Simulation summary

[r2SCAN] PdAu2Sn2Sb2 [C2/m]: absorption of a small sphere in water (400 to 700 nm) = 12 μm²/μm³, absorption of a small sphere in water (700 to 1350 nm) = 3.3 μm²/μm³
[HSE06] C4H5CuN2S3 [P21/c, no. 14]: calculated least direct gap = 2.91 eV, calculated band gap with spin-orbit coupling = 2.90 eV
[HSE06] LaPdCuP2 [I-4m2]: calculated band gap = 0.00 eV
[GW (G0W0@r2SCAN)] La2Fe2O3S2 [I4/mmm, no. 139]: calculated least direct gap = 1.32 eV, calculated band gap with spin-orbit coupling = 1.31 eV, quasiparticle weight at valence top = 0.62, quasiparticle weight at conduction bottom = 0.66
[r2SCAN] Sr3Ca2Pt2 [C2/m, no. 12]: resistivity times mean free path along worst axis = 71.7 ×10⁻¹⁶ Ω m²
[r2SCAN+rVV10] C20H8F10O4 [P-1, no. 2]: calculated band gap = 2.50 eV
[r2SCAN] FeRh4Zn2Sn [P4/mmm]: states at Fermi level with spin-orbit coupling = 0.19 per eV per atom
[r2SCAN] Ho3Si3O10F [P21/c]: electrons per atom (filled shells, F 2p) = 5.5, band centre from the valence band top (filled shells, F 2p) = -3.76 eV